First-principles data

According to r2SCAN+rVV10, wurtzite GaN doped with 33.3% Sc on the cation sites ((0001) film at +1% biaxial strain, one quasi-random Ga32Sc16N48 cell, uniform polarization reversal through the layered hexagonal structure) (remark: this method missed its lab check; real films switch at far lower fields) has an intrinsic E$_{c}$ from the steepest slope of the path (forward) of 22.1 MV/cm and an intrinsic coercive field from the maximum slope of the switching path, backward of 22.1 MV/cm.